Simulation summary

At the r2SCAN level, Pd8InSn2 (C2/m) shows a calculated band gap in the presence of spin-orbit coupling of 0.00 eV.
At the r2SCAN level, V5WAl2 (P-4m2) shows a vanadium 3d density of states at the Fermi energy per eV per vanadium atom of 1.39, a tungsten 5d density of states at the Fermi energy per eV per tungsten atom of 0.65 and an aluminum 3p density of states at the Fermi energy per eV per aluminum atom of 0.27.
At the r2SCAN level, Ni2Pd4Pt3 (C2/m) shows a modulus of the Ni atomic spin moment with SO coupling of 1.13 μ_B, a modulus of the Pd atomic spin moment with SO coupling of 0.22 μ_B, a modulus of the Pt atomic spin moment with SO coupling of 0.30 μ_B and a net spin magnetic moment including spin–orbit interaction of 3.80 μB per formula unit.
According to r2SCAN, Zr4W3 (P6/mmm) has a color coordinate L* of 83, a redness (a*) of -1, a b* value of 1 and a chroma C* of 2.